Computed values

| compound | symmetry | system | method | remark | surface energy per unit area [J/m2] |
|---|---|---|---|---|---|
| Li2TlBr5 | Cm | (0 0 1) slab | r2SCAN+rVV10 | perhaps lowered by a distortion | 0.1 |
| Ag2MgSiTe4 | I-4 | (2 1 1) slab | r²SCAN | - | 0.4 |
| T′-La2PdO4 | I4/mmm | (105) surface | r²SCAN | - | 1.1 |
| WPt | Fd-3m | (111) surface | r²SCAN | - | 2.0 |
| D019 ZrNi3 | P63/mmc | (10-11) surface, no spin | r²SCAN | - | 2.5 |
| Sc2Ir5BeB2 | P4/mbm | (1 1 0) slab, another cut | r²SCAN | - | 2.4 |
| PtGa15Ge4Sb8Te4 | Cm | (2 0 -1) slab | r2SCAN+rVV10 | perhaps lowered by a distortion | 0.7 |
| HgBiSb | C2/m | (001) surface | r2SCAN+rVV10 | perhaps lowered by a distortion | 0.5 |